Simulation summary

| compound | space group | case | method | result | experimental value |
|---|---|---|---|---|---|
| FeLaO6SnZn | No. 7 | 119Sn Mössbauer spectrum | r2SCAN | Sn isomer shift relative to CaSnO3 or SnO2 0.20 mm/s; Sn quadrupole splitting 0.43 mm/s; tin electric field gradient (V_zz) -5.17 ×10²¹ V/m²; EFG asymmetry parameter η at the Sn site 0.26 | - |
| CoFeMgP2 | No. 119 | - | r2SCAN | nearest-neighbour Co–P distance 2.18 angstrom; nearest-neighbour Fe–P distance 2.18 angstrom; nearest-neighbour Mg–P distance 2.86 angstrom | - |
| FeRuSc | No. 74 | 99Ru Mössbauer spectrum | r2SCAN | isomeric shift of ruthenium referred to Ru metal 0.19 mm/s; eQV_zz(Ru) -0.42 mm/s; ruthenium electric field gradient (V_zz) -5.45 ×10²¹ V/m²; EFG asymmetry parameter η at the Ru site 0.27 | - |
| NiO6Sr3Tl | No. 15 | - | r²SCAN+U | effective density of states in the valence band at 300 K 2.2e+20 cm⁻³; energy offset ΔE to the next same-spin valence band 0.00 eV; splitting between the highest spin-up and highest spin-down valence states 0.48 eV | - |
| Pd9AuZn2 | P4/mmm | - | r2SCAN | maximum ρλ over the transport axes 11.5 ×10⁻¹⁶ Ω m² | - |
| AsCoNb | No. 62 | - | r2SCAN | average spin moment per Co atom including induced moments 0.81 Bohr magnetons | - |
| Bi2In9Mg | No. 123 | - | r2SCAN | abs(C_Q) for Bi 143 MHz; frequency of the uppermost Bi NQR line 23.9 MHz | - |
| HfZn6Zr2 | No. 191 | - | r2SCAN | abs(C_Q) for Zr 50.7 MHz; frequency of the uppermost Zr NQR line 15.2 MHz; zinc electric field gradient (V_zz) 5.37 ×10²¹ V/m²; EFG asymmetry parameter η at the Zn site 0.06; abs(C_Q) for Zn 15.9 MHz; frequency of the uppermost Zn NQR line 4.75 MHz | - |
| C3H5Cl3MnN2 | No. 15 | - | r²SCAN+rVV10 | m_h* (∥ b) 4.0 m₀; hole effective mass along a 16 m₀ | - |
| PbLa2Cl8 | C2/m | - | HSE06 | calculated minimum direct band gap 4.81 eV; bandgap calculated with spin–orbit coupling (SOC) 3.91 eV; calculated minimum direct band gap with spin-orbit coupling 4.17 eV | - |
| CrMnO6W | No. 2 | - | r²SCAN+U | electron density-of-states effective mass 6.9 m₀; conduction band effective density of states N_c at 300 K 4.6e+20 cm⁻³; energy separation to the next conduction band of the same spin 0.03 eV; hole mass 8.2 m₀; density-of-states mass m_d* for holes 9.0 m₀; effective density of states in the valence band at 300 K 6.8e+20 cm⁻³ | - |
| LiNa2S4U | No. 10 | - | r2SCAN | electron mass in a direction 2° away from the perpendicular to the b–c plane 12 m₀; b-axis electron effective mass 14 m₀; effective electron mass at 2° to the c direction 22 m₀ | - |
| AlGa12Y4 | No. 229 | - | r2SCAN | real relative permittivity (n² − k²) at 633 nm -17; ε_2 at 633 nm 32 | - |
| AuCu5Zn4 | No. 123 | - | r2SCAN | shear modulus of elasticity 33.2 GPa; Young's modulus 92.3 GPa; ν 0.39; crystal density 10 g/cm³; bulk modulus 140 GPa; universal elastic anisotropy index 24 | - |
| AuCaSn | No. 62 | - | r2SCAN | free-carrier plasma energy without interband screening 3.10 eV; minimum unscreened plasma energy over polarizations 2.35 eV; ħω of the lowest plasmon 11.74 eV; absorptance averaged over the solar spectrum in the opaque limit 48 %; daylight transmission at 10 nm thickness 24 %; hyperbolic spectral bandwidth Δ(ħω) 0.00 eV | - |
| Li2PbGeS4 | I-42m | - | r²SCAN shifted to the HSE06 gap | direct absorption onset at α = 1 μm⁻¹ 3.09 eV; calculated onset energy in excess of the band gap E_g 0.04 eV; direct absorption onset at α = 10 μm⁻¹ 3.23 eV; α_dir(589 nm) 0.00 per μm; η_max of an ideal 0.5 μm thick solar cell (direct transitions only) 3.5 % | - |
| Au4HfIn | No. 12 | - | r2SCAN | R at λ = 450 nm 57 %; R at λ = 550 nm 59 %; R at λ = 633 nm 61 %; R at λ = 650 nm 61 % | - |
| BaCrF6Li | No. 14 | - | r²SCAN+U | formation energy -3.5 eV per atom | - |
| CaW3O9 | P21/m | - | HSE06 | calculated bandgap 0.0 eV | - |
| Bi2ClS4Y | No. 12 | - | r²SCAN+rVV10 | E above hull 43 meV per atom; cohesion energy 4.08 eV per atom; crystal density 5.76 g/cm³; formation enthalpy with spin-orbit coupling -1.117 eV per atom | - |
| C16H14CaO8 | No. 15 | - | r²SCAN+rVV10 | electron density-of-states effective mass 6.9 m₀; conduction band effective density of states N_c at 300 K 4.6e+20 cm⁻³; energy offset of the second conduction band from the first 0.00 eV; hole mass 13 m₀; density-of-states mass m_d* for holes 11 m₀; effective density of states in the valence band at 300 K 9e+20 cm⁻³ | - |
| Al5FeMn4 | No. 123 | - | r2SCAN | formation energy -0.3 eV per atom | - |
| AgAuBi2Ca2 | No. 6 | - | r²SCAN+rVV10 | mean Bader effective charge Q_B of Ca 1.41 e; mean Bader effective charge Q_B of Ag -0.60 e; mean Bader effective charge Q_B of Au -1.07 e; mean Bader effective charge Q_B of Bi -0.57 e | - |
| BiFeO3 | P4mm | - | r²SCAN+U | crystal density 7.83 g/cm³ | BiFeO3 (R3c): density 8.4 g/cm³ |
| Bi2CdGe | No. 122 | - | r²SCAN+rVV10 | R at λ = 450 nm 41 %; R at λ = 550 nm 45 %; R at λ = 633 nm 40 %; R at λ = 650 nm 40 % | - |
| Pd6SbAs2 | C2/m | - | r2SCAN | volume per atom 16 Å^3/atom | - |
| Cu4MgTi | No. 123 | - | r2SCAN | Ti 3d partial density of states at the Fermi level per eV per Ti atom 1.20; Cu 3d partial density of states at the Fermi level per eV per Cu atom 0.081 | - |
| Co4Ir3 | No. 71 | - | r2SCAN | logarithmic volume derivative of the magnetic moment 1.45; bulk modulus 213 GPa | - |
| Mg8Ni | No. 139 | - | r2SCAN | absorption cross section per unit volume of a small sphere in water from 400 to 700 nm 7.5 μm²/μm³; absorption cross section per unit volume of a small sphere in water from 700 to 1350 nm 2.4 μm²/μm³ | - |
| Ni2Pd8Cu | C2/m | - | r2SCAN | formation energy 0.0 eV per atom | - |
| Ca7N9Si2Ta | No. 11 | - | r2SCAN | m_h* (∥ b) 0.69 m₀; effective hole mass m_h parallel to [10−1] 1.3 m₀; hole effective mass along a direction 23° from [101] 34 m₀ | - |
| AgPd6Pt | No. 225 | - | r2SCAN | interband ε_2 at 0.5 eV 95; interband ε_2 at 0.75 eV 56; interband ε_2 at 1 eV 36; interband ε_2 at 1.25 eV 30; interband ε_2 at 1.5 eV 22; interband ε_2 at 2 eV 15 | - |